First-principles data

## PtAg5 (P-62m)
DFT (r2SCAN) results
elongation of the equilibrium shape: 1.05
flatness of the equilibrium shape: 1
mean surface energy of the equilibrium shape: 1.07 J/m²
formation energy of a 5 nm particle: 0.131 eV per atom
sphericity of the equilibrium shape: 0.95

## orthorhombic O4SbSc (No. 65)
DFT (r2SCAN) results
calculated least direct gap: 2.35 eV

## monoclinic CuPb15S48 (No. 8)
r²SCAN+rVV10 results
formation energy: -0.23 eV per atom

## orthorhombic BaLa2MgO5 (No. 71)
DFT (r2SCAN) results
shear modulus: 56 GPa
Young's modulus: 145 GPa

## CeNdS2 (R-3m)
r²SCAN+rVV10 results
formation energy: -2.35 eV per atom

## orthorhombic LiNi2O4(011) surface (No. 74)
DFT (r2SCAN) results
surface energy: 1.31 J/m²

## Sr2CuO2Cl (R-3m)
DFT (r2SCAN) results
density: 3.99 g/cm³
energy above competing phases: -1 meV/atom
cohesive energy: 4.80 eV/atom

## Ba3PdAs2 (Pnma)
DFT (r2SCAN) results
calculated band gap: 0.48 eV

## orthorhombic Al2O5Sn (No. 63), Sc on the Sn site
r²SCAN, against HSE06's band edges results
defect's donor level, below the conduction-band bottom: 3.68 eV
defect's acceptor level, above the valence-band top: 1.56 eV
defect's deepest level, from the nearer band edge: 1.56 eV

## orthorhombic In3Ti13 (No. 38)
DFT (r2SCAN) results
remark: the magnetic order is undecided
magnetic moment: 0.09 μB per atom

## Ti4Cu2O (Fd-3m)
DFT (r2SCAN) results
elongation of the equilibrium shape: 1
flatness of the equilibrium shape: 1
mean surface energy of the equilibrium shape: 2.166 J/m²
formation energy of a 5 nm particle: -0.752 eV per atom
sphericity of the equilibrium shape: 0.98

## monoclinic Ba3Ca2N6Si2(11-2) surface (No. 15)
DFT (r2SCAN) results
surface energy: 0.88 J/m²

## orthorhombic AlCdSbTe(010) surface (No. 31), slab: large
the study of adsorption in HSE06 (starting from r²SCAN+rVV10's structures) results
remark: at this coverage
adsorption energy of H by HSE06: 1.67 eV

## monoclinic Ag2MgSe4Si(101) surface (No. 7)
r²SCAN+rVV10 results
surface energy: 0.48 J/m²

## tetragonal SbSn4Sr3 (No. 140)
r²SCAN+rVV10 results
energy of the cheapest swap of two unlike atoms: 0.84 eV

## hexagonal AgSnY (No. 189)
DFT (r2SCAN) results
mean energy of a set of vacancies: 1.50 eV

## monoclinic Bi8K2Se13(001) surface (No. 12)
DFT (r2SCAN) results
surface energy: 0.27 J/m²

## AgSi15C16 (Cm), (001) surface
DFT (r2SCAN) results
surface energy: 2.25 J/m²

## triclinic S3Sb8Se9 (No. 2)
G₀W₀@r²SCAN (with r²SCAN's spin-orbit coupling added) results
calculated least direct gap by G0W0 with spin-orbit coupling: 1.54 eV
calculated excess of the least direct gap over the band gap by G0W0 with spin-orbit coupling: 0.08 eV

## rhombohedral AlAsTeZn (No. 160)
r²SCAN+rVV10 results
magnetic moment: 0.00 μB per atom

## brownmillerite In2O5Sr2, N on the O site
r²SCAN, against HSE06's band edges results
defect's donor level, below the conduction-band bottom: 1.79 eV
defect's acceptor level, above the valence-band top: 1.38 eV
defect's deepest level, from the nearer band edge: 0.93 eV
peak of the defect's emission: 0.54 eV
defect's classical barrier to capture: 0.09 eV

## orthorhombic CsGeSe4Sm (No. 19)
HSEsol results
density: 5.15 g/cm³
energy above competing phases: -31 meV/atom
observed: density = 5.134 g/cm³ (orthorhombic, calculated from X-ray cell)

## half-Heusler AsLiMg
hybrid DFT (HSE06) results
formation energy: -0.85 eV per atom

## monoclinic Co3PdTe8 (No. 12)
r²SCAN+rVV10 results
magnetic moment: 0.00 μB per atom

## hexagonal Mn3Nb2Si (No. 194)
DFT (r2SCAN) results
remark: the magnetic order is undecided
largest atomic moment: 2.11 μB
magnetisation: 0.00 T
size of the spin polarisation at Fermi level: 0.00 %
lead of parallel spins over the best other order: -42 meV per magnetic atom

## orthorhombic Cs2S4Zn3 (No. 72)
DFT (r2SCAN) results
shear modulus: 19 GPa
Young's modulus: 47 GPa

## orthorhombic RhSiTa(001) surface (No. 62)
DFT (r2SCAN) results
work function: 4.35 eV

## Cs2WO4 (Pnma)
r²SCAN+rVV10 results
bulk modulus: 26 GPa

## CdNb2O6 (Pbcn), (110) surface
r²SCAN+rVV10 results
surface energy: 1.17 J/m²

## BaGeO3 (P212121)
DFT (r2SCAN) results
volume: 17.1 Å³ per atom

## hexagonal NbReSi (No. 189)
DFT (r2SCAN) results
elongation of the equilibrium shape: 1
flatness of the equilibrium shape: 1.15
mean surface energy of the equilibrium shape: 2.263 J/m²
formation energy of a 5 nm particle: -0.294 eV per atom
sphericity of the equilibrium shape: 0.93

## orthorhombic GaGeNb (No. 43)
r²SCAN+rVV10 results
bulk modulus: 152 GPa